{"formula": "W3GeSi5", "sg": "Fmm2, orthorhombic", "case": "Al incorporated on the Si sublattice (Al_Si) (next to 3 Ge, 2 Si and 5 W), site fraction 1/15", "xc": "r2SCAN", "density of states within about 0.4 eV of the Fermi level [states/eV per atom]": 0.158}
{"formula": "Ge2RhVTe6", "case": "2D sheet", "xc": "optB88-vdW", "remark": "doubtful", "density of states within about 0.4 eV of the Fermi level [states/eV per atom]": 0.382, "spin polarisation near the Fermi level [%]": 75.37}
{"formula": "Cr3Si-type Mo3Si", "case": "Ge incorporated on the Si sublattice (Ge_Si), site fraction 1/8", "xc": "PBEsol", "density of states within about 0.4 eV of the Fermi level [states/eV per atom]": 0.487}
{"formula": "VMoS2Te2", "sg": "P-6m2, hexagonal", "case": "As incorporated on the S sublattice (As_S), with 12.5% arsenic", "xc": "PBE+D3(BJ)", "density of states within about 0.4 eV of the Fermi level [states/eV per atom]": 0.458}
{"formula": "SbNbS4", "sg": "P-6m2", "xc": "rVV10", "density of states within about 0.4 eV of the Fermi level [states/eV per atom]": 0.595}
{"formula": "PtSeTe", "sg": "P3m1", "case": "neutral Pt-on-Se antisite, 27-atom cell", "xc": "PBEsol", "density of states within about 0.4 eV of the Fermi level [states/eV per atom]": 0.302}
{"formula": "TaWS2Se2", "sg": "P3m1, trigonal", "case": "neutral Ta antisite on the W site (Ta_W), 24-atom supercell", "xc": "revPBE", "density of states within about 0.4 eV of the Fermi level [states/eV per atom]": 0.472}
{"formula": "SnSi3Ge4", "sg": "P3m1, trigonal", "case": "neutral Ge vacancy defect (Vac_Ge) (next to 1 Ge and 3 Sn), 32-atom supercell", "xc": "LDA", "density of states within about 0.4 eV of the Fermi level [states/eV per atom]": 0.185}
{"formula": "Re2MoO9", "sg": "Cmmm, orthorhombic", "case": "P incorporated on the O sublattice (P_O) (site 4 of 4), site fraction 1/18", "xc": "PBEsol", "density of states within about 0.4 eV of the Fermi level [states/eV per atom]": 0.387}
{"formula": "HfTiN2", "sg": "Pmmn, orthorhombic", "case": "W incorporated on the Ti sublattice (W_Ti), site fraction 1/8", "xc": "PBEsol", "density of states within about 0.4 eV of the Fermi level [states/eV per atom]": 0.362}
{"formula": "Hf2TiN3", "sg": "Immm, orthorhombic", "xc": "PBE", "density of states within about 0.4 eV of the Fermi level [states/eV per atom]": 0.370}
{"formula": "HfTeSe", "sg": "P3m1", "case": "Cl substituting for Se, 1 in 9", "xc": "LDA", "density of states within about 0.4 eV of the Fermi level [states/eV per atom]": 0.253}
{"formula": "LiScTaS4", "sg": "P2/m, monoclinic", "case": "Cl incorporated on the S sublattice (Cl_S) (5-fold site), with 6.25% chlorine", "xc": "PBE", "density of states within about 0.4 eV of the Fermi level [states/eV per atom]": 0.233}
{"formula": "ε-Ti2N", "sg": "P42/mnm, tetragonal", "xc": "WC", "density of states within about 0.4 eV of the Fermi level [states/eV per atom]": 0.522}
{"formula": "TaNbRu6", "sg": "P4/mmm", "xc": "LDA", "density of states within about 0.4 eV of the Fermi level [states/eV per atom]": 1.064}
{"formula": "Si6C5Ge", "sg": "Cm, monoclinic", "xc": "vdW-DF-cx", "density of states within about 0.4 eV of the Fermi level [states/eV per atom]": 0.085}
{"formula": "ZrSc5GaTe2", "sg": "Amm2", "xc": "SCAN", "density of states within about 0.4 eV of the Fermi level [states/eV per atom]": 0.830}
{"formula": "NbMo2WSe8", "sg": "Pmm2, orthorhombic", "xc": "r2SCAN+D3(BJ)", "density of states within about 0.4 eV of the Fermi level [states/eV per atom]": 0.304, "energy of mixing from NbW3Se8 and NbMo3Se8 in the Pmm2 structure [meV/atom]": -0.426}
{"formula": "antifluorite Mg2Sn", "sg": "Fm-3m", "case": "neutral Sn vacancy, 24-atom cell", "xc": "LDA", "remark": "doubtful", "density of states within about 0.4 eV of the Fermi level [states/eV per atom]": 0.228}
{"formula": "CuS2", "sg": "Pa-3, cubic", "xc": "PW91", "density of states within about 0.4 eV of the Fermi level [states/eV per atom]": 0.484}
{"formula": "Ag5Pb2O6", "sg": "P-31m, trigonal", "xc": "r2SCAN", "density of states within about 0.4 eV of the Fermi level [states/eV per atom]": 0.096}
{"formula": "LiSb", "sg": "P4/mmm, tetragonal", "case": "neutral Sb antisite on the Li site (Sb_Li), 32-atom supercell", "xc": "PBEsol", "remark": "doubtful", "density of states within about 0.4 eV of the Fermi level [states/eV per atom]": 0.316}
{"formula": "In2GaSeS3", "sg": "P3m1, trigonal", "case": "Cd incorporated on the In sublattice (Cd_In) (6-fold site), site fraction 1/8", "xc": "rev-vdW-DF2", "density of states within about 0.4 eV of the Fermi level [states/eV per atom]": 0.328}
{"formula": "MgAg", "sg": "P3m1, trigonal", "case": "neutral Mg vacancy defect (Vac_Mg) (site 1 of 6), 48-atom supercell", "xc": "PBEsol", "remark": "doubtful", "density of states within about 0.4 eV of the Fermi level [states/eV per atom]": 0.294}
{"formula": "MoN", "sg": "P63/mmc", "case": "neutral N vacancy, 32-atom cell", "xc": "PBEsol", "density of states within about 0.4 eV of the Fermi level [states/eV per atom]": 0.429}
{"formula": "TaSiC2", "sg": "P3m1, trigonal", "case": "In incorporated on the Si sublattice (In_Si) (site 2 of 3), site fraction 1/12", "xc": "BLYP", "density of states within about 0.4 eV of the Fermi level [states/eV per atom]": 0.226}
{"formula": "HfTi4N5", "sg": "R-3m, rhombohedral", "xc": "PBEsol", "density of states within about 0.4 eV of the Fermi level [states/eV per atom]": 0.393}
{"formula": "W3VS8", "sg": "Pmm2, orthorhombic", "xc": "GFN1-xTB (tight binding)", "density of states within about 0.4 eV of the Fermi level [states/eV per atom]": 0.383}
{"formula": "Ca3LaSi8", "sg": "P-4m2, tetragonal", "case": "neutral Ca vacancy defect (Vac_Ca) (site 2 of 2), 24-atom supercell", "xc": "PW91", "density of states within about 0.4 eV of the Fermi level [states/eV per atom]": 0.331}
{"formula": "LaAuAl3", "sg": "I4mm, tetragonal", "case": "neutral interstitial N (N_i), 25-atom supercell", "xc": "PBE+D3", "density of states within about 0.4 eV of the Fermi level [states/eV per atom]": 0.337}
{"formula": "Nb2SSe3", "sg": "P-6m2, hexagonal", "case": "neutral interstitial H (H_i), 36-atom supercell", "xc": "LDA", "remark": "doubtful", "density of states within about 0.4 eV of the Fermi level [states/eV per atom]": 0.641}
{"formula": "MgCu2", "sg": "Fd-3m", "case": "Ag substituting for Cu, 1 in 16", "xc": "PBE", "density of states within about 0.4 eV of the Fermi level [states/eV per atom]": 0.378}